Simulation summary

Calculations on Sn2CdS3 in Cmmm (Amm2 order) with r2SCAN yield a D_calc of 5.351 g/cm^3, an avg. NN distance r_NN of 2.794 Å, a cell length a of 5.708 Å, a b of 17.00 Å and a c lattice constant of 5.706 Å.
With r2SCAN, we obtain for La4SbP2Te in #10 (on the lattice of La4SbP2Se) an avg. NN distance r_NN of 3.045 Å and a mean distance between the tellurium site and the 6 closest atoms of 3.222 Å.